Calculated properties

When the gas-phase reaction (CH3)2NNH2 → N(CH3)2 + NH2 is calculated with a collision-limit estimate on PBE0-D3(BJ) with Lindemann falloff (remark: not checked against measurements), the upper-limit log10 k (k in s⁻¹) at 300 °C with 100 Pa of N2 as bath gas is -4.2.